{"compound": "MnCo", "space_group": "R-3m", "method": "SevenNet-0 (machine-learned potential)", "remark": "not the ground state", "total energy with respect to the CsCl structure type [meV per atom]": -4.15}
{"compound": "Li2BeSnSe4", "space_group": "I-4", "system": "P = 1 GPa", "method": "SG4", "remark": "doubtful", "electron band mass [m_e]": 0.29}
{"compound": "Y2Pt3PdZn2", "space_group": "P3m1", "method": "r²SCAN", "formation enthalpy [eV/atom]": -1.01}
{"compound": "Fe3Al5", "space_group": "P4/mmm", "method": "r²SCAN", "mean atomic volume [Å³/atom]": 12.2}
{"compound": "Na2PbI4", "space_group": "Cmmm", "method": "HSE", "lattice parameter along the a axis [angstrom]": 9.246, "lattice parameter b [angstrom]": 13.14, "c-axis lattice parameter [angstrom]": 4.621, "theoretical density [g cm⁻³]": 4.499, "average nearest-neighbor distance [angstrom]": 3.247}
{"compound": "Ba3ZrTi2O9", "space_group": "Amm2", "system": "(001) plane strained biaxially by -0.5%", "method": "GGA-PBEsol", "mean atomic volume [Å³/atom]": 13.1}
{"compound": "Cd2HgZnSe4", "space_group": "Pm", "method": "r²SCAN", "electron band mass [m_e]": 0.07}
{"compound": "Ti2NiCd5", "space_group": "I4/mmm", "method": "LDA", "calculated band-gap energy [eV]": 0.00}